Simulation summary

With rev-vdW-DF2, we obtain for atomic O adsorbed on N-terminated ε-TaN(10-11) a d_min(O–Ta), adsorbate O to surface Ta of 1.92 angstrom.
With vdW-DF2, we obtain for atomic O/TaC(100), clean surface (adsorbate density 0.78 nm^-2) (remark: a bond of the surface opens) a d_min(O_ads-Ta_surf) of 1.76 angstrom.
Calculations on CH3CH2OH on clean Ta(110) (undissociated, 0.81 molecules/nm²) with vdW-DF2 (remark: at best metastable, as a reacted form is lower in r2SCAN+rVV10) yield a d_min(O_ads-Ta_surf) of 2.50 angstrom.